DFT results

We ran r2SCAN on CaPtSi3Y (#44) and found that its CIE L* is 71, its a* is 4, its colour coordinate b* is -3 and its CIELAB chroma C* is 5.